Computed values

Formula, Space group, System, Functional, Remark, Result
bare Mo(110), -, "band of the antisymmetric deformation of CH3 bonded to three Mo (the higher in wavenumber of 2 such; one mode per cell) at the reacting site after the step GaMe3 → GaMe2* + Me*, 1.1 nm² cell", r2SCAN+rVV10, such values missed their lab check in r2SCAN+rVV10; the product may have lower forms, harmonic frequency 1349 cm-1; harmonic wavenumber after deuteration (H → D) 976 cm-1
cubic aluminum nitride, "F-43m, #216", "Ge_N at the (111) intrinsic stacking fault, charge state -1", HSE06 on r2SCAN geometries (VASP), not checked against measurements; uncertain by about 0.02 eV from the potential step across the fault, "dopant segregation energy at the site closest to the fault plane, taken from the side of the polar fault with the lower dopant energy, negative values meaning segregation is favored 0.526 eV; dopant segregation energy at the most favorable site near the fault, taken from the side of the polar fault with the lower dopant energy, negative values meaning segregation is favored 0.094 eV"
the second intermediate in the aqueous cleavage of the Si-N bond of SiF3-N(SiH3)2 (a cluster model of silicon nitride) by F⁻, -, "6 further explicit waters, etchant at 1 mol/L, associative path; at this point: adduct", ωB97M-V/SMD//B3LYP-D4, -, bond order (Wiberg) of the Si–N linkage to the departing fragment 0.60; IAO charge on the central Si atom 1.93 e; leaving-nitrogen IAO charge -1.33 e; Wiberg bond order of the new Si–O bond 0.39
"hydroxylated α-cristobalite SiO2(101) (single silanols, 4.9 OH/nm²)", -, "C atom (in C2H7NSSb; bonded to 3 H and N; one of 2 alike) of the adsorbed product of the step O-Sb(NMe2)2* + H2S → O-Sb(NMe2)(SH)* + HNMe2 (earlier: Sb(NMe2)3 binds at O-H and loses NMe2 as HNMe2), 0.61 nm⁻² coverage", r2SCAN on r2SCAN+rVV10 geometries, the product may have lower forms, atoms-in-molecules (AIM) charge on C in the ground state 0.35 e
dimerized Si0.5Ge0.5(100)-(2×1) with all dimer atoms singly capped by fluorine, -, "etch step (*Ge)(*Si)(*SiF)GeF + HF(g) → (*Ge)(*Si)GeF2 + *SiHF (HF breaking the Ge-Si dimer bond), reacting Ge with initial Ge–F 1.75 Å, Ge–Si 2.40 and 2.47 Å and Ge–Ge 2.44 Å, 2.47 Å bond cleaved, 1.22 nm² supercell", r2SCAN+rVV10, not checked against measurements; one random arrangement of the alloy, adsorption energy E_ads before reaction (negative = exothermic) -0.60 eV; energy of reaction (infinitely separated reactants to product) -0.89 eV
InN in the P63mc structure containing 8.9×10²⁰ tellurium impurities per cubic centimeter on 2.78% of the nitrogen lattice positions, -, "regularly spaced neutral dopants, constrained to the pristine r2SCAN cell, no SO coupling", TASK on r2SCAN geometries, the same calculation in HSE06 missed its lab check, "calculated energy gap change due to doping, between the band edges of host character -0.047 eV"
tetragonal hafnium oxide, "P42/nmc, #137", "cleavage along the (100) plane, tetragonal crystal structure", r2SCAN, this method missed its lab check; may depend on the slab's thickness; leaves out plastic flow and lattice trapping, "ideally brittle (Griffith) mode I toughness, minimised over crack front orientation 0.74 MPa m^0.5; Griffith fracture toughness K_Ic (max. over crack front orientations) 1.02 MPa m^0.5"
"chlorine-doped GeO2 in the rutile (P42/mnm) structure (Cl on 2.08% of O sites, 1.5×10²¹ Cl atoms per cm³)", -, "regularly spaced neutral dopants, constrained to the pristine r2SCAN cell, no SO coupling", HSE06 on r2SCAN geometries, this method missed its lab check, "calculated energy gap change of the dopant-free host with an equal number of excess electrons in a homogeneous neutralizing background -0.132 eV; absorption-edge upshift ΔE (undoped host + jellium, same electron concentration n) 1.462 eV; conductivity effective mass of the undoped host with an equal electron concentration in jellium 0.455 m_e; unscreened ω_p of the jellium-compensated pristine host at equal electron concentration 2.13 eV"
Ni(CH2CHCH2)2* → Ni(CH2CHCH2)* + CH2CHCH2* over Ni-terminated δ-Ni2Si (100) (b < a < c), -, -, optB88-vdW//rev-vdW-DF2, the same calculation in rev-vdW-DF2 missed its lab check, activation energy from the adsorbed reactant 0.35 eV
rutile germanium dioxide, -, "Fe substituting for Ge, charge 0, spin 1, about D2h symmetry, nucleus: O with 3 Ge at 1.87 to 1.91 Å, 3.45 Å from the atom with the most spin, mean of 4 alike", r2SCAN on HSE06 geometries, -, e²qQ/h for ¹⁷O 7.77 MHz; integrated spin magnetization in the atom's Voronoi volume 0.002 electrons
gaseous Fe(iPr-amd)2, -, "name: bis(N,N'-diisopropylacetamidinato)iron", binary-encounter-Bethe (BEB) theory on G0W0 levels//ωB97X-D3(BJ), not checked against measurements, "k_iz (Maxwellian, T_e = 2 eV) 2.2e-15 m³/s; k_iz (Maxwellian, T_e = 3 eV) 1.4e-14 m³/s; k_iz (Maxwellian, T_e = 5 eV) 8.4e-14 m³/s; k_iz (Maxwellian, T_e = 10 eV) 4.2e-13 m³/s"
interstitial Mn in a-SiCN:H with 39 at.% H, -, "charge state 0, ground-state site in each structural model, averaged over models", PBEsol on r2SCAN geometries, not checked against measurements; the glass is a bond-switching model; the glass settled further in some cells, solution energy relative to bulk Mn 2.09 eV; solution energy relative to a free manganese atom -2.46 eV